Computed values

When CoO6PbSe2 in Pna21 is calculated with r2SCAN+U, the logarithmic volume derivative of the magnetic moment is 0.00 and the inverse volume compressibility is 56.6 GPa. We ran r2SCAN meta-GGA on Cu3Zn in I4/mmm and found that its ρλ along the worst axis is 6.94 ×10⁻¹⁶ Ω m². When FeMoV4 in P4/mmm is calculated with r2SCAN meta-GGA, the logarithmic volume derivative of the magnetic moment is 4.09 and the inverse volume compressibility is 172 GPa. We ran r2SCAN meta-GGA on Y2Ag7 in Cmcm and found that its unscreened free-electron (Drude) plasma energy is 3.29 eV, its minimum unscreened plasma energy over polarizations is 2.79 eV, its lowest plasmon energy is 8.99 eV, its plasmonic figure of merit −ε′/ε″ at 633 nm is 0.72, its solar absorptance α_s (opaque) is 33 % and its daylight transmission at 10 nm thickness is 35 %. We ran r2SCAN+rVV10 on C16H10BrNO4 in P-1 and found that its m*_DOS (electrons) is 6.6 m0, its N_C (300 K) is 4.3e+20 per cm³, its CB1–CB2 separation is 0.11 eV, its hole effective mass m_p* is 21 m0, its hole density-of-states effective mass is 13 m0 and its valence band effective density of states N_v at room temperature is 1.2e+21 per cm³. We ran GW (G0W0@r2SCAN) on InGaVF6 in P312 and found that its calculated E_g is 4.32 eV. We ran r2SCAN meta-GGA on Cu4Y11Zn9 in Cmmm and found that its V_zz at the Cu nucleus is 4.44 ×10²¹ V/m², its quadrupole asymmetry parameter for copper is 0.42, its magnitude of C_Q(Cu) is 23.6 MHz and its highest ν_NQR(Cu) is 12.1 MHz. When Ni3Cu in Pmm2 is calculated with r2SCAN meta-GGA, the number of 3d electrons per nickel atom in filled states is 8.8, the mean energy of the filled nickel 3d states measured from the Fermi level is -2.10 eV, the number of 3d electrons per copper atom in filled states is 9.8 and the mean energy of the filled copper 3d states measured from the Fermi level is -3.04 eV.